First-principles data

| Formula | Symmetry | Method | Result |
|---|---|---|---|
| KZn3(CO3)4 | R32, No. 155 | r²SCAN | (ρλ)_max (worst transport axis) 106 ×10⁻¹⁶ Ω m²; spin polarisation of the current -100 % |
| Ga$_{2}$ZnPd$_{2}$Sc | P-3m1 | r²SCAN | (ρλ)_max (worst transport axis) 12.0 ×10⁻¹⁶ Ω m² |
| BiRh$_{2}$La | R-3m | r²SCAN | (ρλ)_max (worst transport axis) 32.5 ×10⁻¹⁶ Ω m² |
| GaPt$_{2}$LaSi | P4/nmm | r²SCAN | (ρλ)_max (worst transport axis) 37.4 ×10⁻¹⁶ Ω m² |
| Zr6CuSn2 | P-62m | r²SCAN | (ρλ)_max (worst transport axis) 43.0 ×10⁻¹⁶ Ω m² |
| Ga$_{2}$Y$_{5}$B$_{8}$ | P4/mbm | r²SCAN | (ρλ)_max (worst transport axis) 34.7 ×10⁻¹⁶ Ω m² |
| silver tin diselenide | P4/mmm | r²SCAN | (ρλ)_max (worst transport axis) 16.1 ×10⁻¹⁶ Ω m² |
| YbZnF4 | P21/c | r²SCAN | (ρλ)_max (worst transport axis) 661 ×10⁻¹⁶ Ω m² |